Computed values

orthorhombic ordered HgSe0.5Te0.5 (space group Fdd2); r²SCAN; volume: 32.5 Å^3/atom
cubic ZnO2 (space group Pa-3); GGA-PBEsol; unit cell dimension a: 4.869 Å [lab value: a = 4.871 Å (cubic, X-ray diffraction)]
monoclinic Ba5Mg (space group C2/m), (110) slab, slab thickness = 8.3 Å; HSE06 (remark: doubtful: it includes the strain energy of another functional's geometry); γ_surf: 0.38 J/m2
hexagonal TiIrPt (space group P6_3/mmc), (11-20) slab, slab thickness = 8.7 Å; vdW-DF3-opt2; mean density of states in a window of roughly ±0.2 eV centred on E_F: 0.691 states/eV per atom
orthorhombic Hf2FePdCu2Al2 (space group Pmm2), neutral vacant Al site (Va_Al), 32-atom supercell, referenced to the pure elements; GGA-PBEsol; defect formation enthalpy ΔH_f: 3.37 eV
tetragonal Ta4Pt5Zn (space group P4/mmm); r²SCAN; volume: 15.8 Å^3/atom
cubic TiTa6W (space group Pm-3), substitutional Mo impurity at the W site (Mo_W), 1 out of 4; r2SCAN+SOC; mean density of states in a window of roughly ±0.4 eV centred on E_F: 0.932 states/eV per atom
orthorhombic MgYHgIn (space group Imm2); r²SCAN; volume: 23.6 Å^3/atom